Simulation summary

| compound | space group | system | functional | superconducting critical temperature Tc at a hole concentration of 0.05 per atom in r2SCAN [K] | superconducting Tc from an anisotropic r2SCAN calculation at a hole concentration of 0.05 per atom [K] | r2SCAN electron-phonon coupling constant λ at a doping of 0.05 holes per atom | Allen–Dynes log-average phonon frequency (0.05 holes/atom, r2SCAN) [meV] |
|---|---|---|---|---|---|---|---|
| ScInTe3 | #160 | carriers: holes, per-atom: 0.05 | r2SCAN meta-GGA | 0.0 | 0.0 | 0.195 | 7.2 |
| Sc2SnTe4 | #166 | carriers: holes, per-atom: 0.05 | r2SCAN meta-GGA | 0.0 | 0.0 | 0.118 | 10.8 |
| Hg3SeS2 | #44 | carriers: holes, per-atom: 0.05 | r2SCAN meta-GGA | 0.0 | 0.0 | 0.15 | 6.2 |
| Cd2ZnTe2Se | #119 | carriers: holes, per-atom: 0.05 | r2SCAN meta-GGA | 0.0 | 0.0 | 0.195 | 7.0 |